Computed values

[r2SCAN+rVV10] single C adatom on the adsorbate-free Ti-terminated TiN(111) face (remark: not checked against measurements; the program warned about an electronic state; the slab's magnetism may be an artefact): adsorption energy relative to the free atom (negative = bound) = -7.736 eV
[r2SCAN+rVV10] Ru adatom on bare TaC(100) (remark: this method missed its lab check on metal adatoms): adsorption energy relative to the free atom (negative = bound) = -4.565 eV
[r2SCAN+rVV10] a single Ni adatom on two layers of pseudomorphic Ni on Co(0001) (remark: this method missed its lab check on metal adatoms; the added element's arrangement is assumed): adsorption energy relative to the free atom (negative = bound) = -3.632 eV
[r2SCAN+rVV10] single W adatom on the Ru(10-10) surface (remark: this method missed its lab check on metal adatoms; the slab's magnetism may be an artefact): adsorption energy relative to the free atom (negative = bound) = -6.993 eV
[rev-vdW-DF2] single Mo adatom on monolayer MoS2 under 1.5% of biaxial tension (remark: the same calculation in r2SCAN+rVV10 missed its lab check on metal adatoms; the adatom is metastable, as it's lower once it enters or rearranges the surface): adsorption energy relative to the free atom (negative = bound) = -1.838 eV
[PBEsol] Ag adatom on bare AlN(10-10) (remark: the same calculation in r2SCAN+rVV10 missed its lab check on metal adatoms): adsorption energy relative to the free atom (negative = bound) = -1.577 eV
[r2SCAN+rVV10] a single Ru adatom on two layers of pseudomorphic Co on Cu(100) (remark: this method missed its lab check on metal adatoms; the added element's arrangement is assumed): adsorption energy relative to the free atom (negative = bound) = -5.109 eV
[r2SCAN+rVV10] a single Pd adatom on graphene (remark: this method missed its lab check on metal adatoms): adsorption energy relative to the free atom (negative = bound) = -1.513 eV
[PBEsol] single Ir adatom on the W(110) surface (remark: the same calculation in r2SCAN+rVV10 missed its lab check on metal adatoms): adsorption energy relative to the free atom (negative = bound) = -8.526 eV
[rev-vdW-DF2] Cl monomer on monolayer WSe2 (remark: not checked against measurements): adsorption energy relative to the free atom (negative = bound) = -1.120 eV
[rev-vdW-DF2] single Zn atom adsorbed on Si(111) with a monolayer of H (one atop each top-layer Si atom) (remark: the same calculation in r2SCAN+rVV10 missed its lab check on metal adatoms): adsorption energy relative to the free atom (negative = bound) = -0.105 eV
[r2SCAN+rVV10] a single W adatom on Ir(111) under 3% of biaxial compression (remark: this method missed its lab check on metal adatoms): adsorption energy relative to the free atom (negative = bound) = -6.119 eV
[PBEsol] single Cu adatom on bare rutile TiO2(110) (remark: the same calculation in r2SCAN+rVV10 missed its lab check on metal adatoms; depends on the slab's thickness): adsorption energy relative to the free atom (negative = bound) = -2.141 eV
[PBEsol] single S adatom on the Mo(110) surface (remark: not checked against measurements): adsorption energy relative to the free atom (negative = bound) = -6.652 eV
[r2SCAN+rVV10] isolated Cu_ad on Rh(111) with a 1/4 ML Cl adlayer (remark: this method missed its lab check on metal adatoms; the adatom is metastable, as it's lower once it enters or rearranges the surface; the slab's magnetism may be an artefact; the added element's arrangement is assumed): adsorption energy relative to the free atom (negative = bound) = -3.432 eV
[RPBE] single Cu adatom on the Ni(100) surface (remark: the same calculation in r2SCAN+rVV10 missed its lab check on metal adatoms): adsorption energy relative to the free atom (negative = bound) = -2.788 eV
[RPBE] single adsorbed germanium atom on bare (0001)-oriented theta-TaN terminated by its tantalum plane (remark: not checked against measurements): adsorption energy relative to the free atom (negative = bound) = -4.468 eV
[r2SCAN+rVV10] a single Mo adatom on bare tetragonal W2N(001), of the β-Mo2N type (remark: this method missed its lab check on metal adatoms; the adatom is metastable, as it's lower once it enters or rearranges the surface; the slab's magnetism may be an artefact; the surface is metastable, as it has a lower form): adsorption energy relative to the free atom (negative = bound) = -4.172 eV
[PBEsol] a single Mn adatom on Ag(111) (remark: the same calculation in r2SCAN+rVV10 missed its lab check on metal adatoms): adsorption energy relative to the free atom (negative = bound) = -2.304 eV
[RPBE] single W adatom on the Pd(111) surface (remark: the same calculation in r2SCAN+rVV10 missed its lab check on metal adatoms; the program warned about an electronic state; the slab's magnetism may be an artefact): adsorption energy relative to the free atom (negative = bound) = -4.876 eV
[r2SCAN+rVV10] single Cu atom adsorbed on a pseudomorphic W bilayer on Ta(110) (remark: this method missed its lab check on metal adatoms; the added element's arrangement is assumed): adsorption energy relative to the free atom (negative = bound) = -3.884 eV
[HSE06+D3(BJ)//r2SCAN+rVV10] Ru adatom on bare GaAs(110) (remark: the same calculation in r2SCAN+rVV10 missed its lab check on metal adatoms; it lies within the top layers, so is no ordinary adatom; functionals disagree on its spin): adsorption energy relative to the free atom (negative = bound) = -3.910 eV
[PBEsol] single Ag adatom on the Ti(0001) surface (remark: the same calculation in r2SCAN+rVV10 missed its lab check on metal adatoms; the program warned about an electronic state): adsorption energy relative to the free atom (negative = bound) = -3.282 eV
[rev-vdW-DF2] single Mn atom adsorbed on the pristine β-Si3N4(0001) surface (remark: the same calculation in r2SCAN+rVV10 missed its lab check on metal adatoms; the surface is metastable, as it has a lower form): adsorption energy relative to the free atom (negative = bound) = -4.255 eV
[PBEsol] a single Mg adatom on bare α-quartz SiO2(0001), closed by siloxane bridges (remark: the same calculation in r2SCAN+rVV10 missed its lab check on metal adatoms): adsorption energy relative to the free atom (negative = bound) = -0.031 eV
[r2SCAN+rVV10] single Ag atom adsorbed on the pristine β-Mo2N(001) surface (remark: this method missed its lab check on metal adatoms; the slab's magnetism may be an artefact): adsorption energy relative to the free atom (negative = bound) = -2.832 eV
[r2SCAN+rVV10] homoepitaxial Zn adatom on Zn(0001) (remark: this method missed its lab check on metal adatoms): adsorption energy relative to the free atom (negative = bound) = -0.494 eV
[rev-vdW-DF2] a single Mo adatom on monolayer 1T-HfS2 (remark: the same calculation in r2SCAN+rVV10 missed its lab check on metal adatoms): adsorption energy relative to the free atom (negative = bound) = -4.084 eV
[HSE06+D3(BJ)//r2SCAN+rVV10] C adatom on bare GaN(10-10) (remark: not checked against measurements; the adatom is metastable, as it's lower once it enters or rearranges the surface): adsorption energy relative to the free atom (negative = bound) = -4.861 eV